DFT results

Sr4Fe2Ru2O11 (I4/mmm) by r²SCAN+U → computed minimum direct energy gap 1.05 eV
MgTa3C4 (R-3m) by PBEsol → density 11.45 g/cc, DOS at E_F 0.29 per eV per atom
K2VO2(AsO4) (P1) by r²SCAN+rVV10 → formation energy -2.12 eV/atom
K2UTcO6 (Fm-3m) by r2SCAN → computed minimum direct energy gap 0.64 eV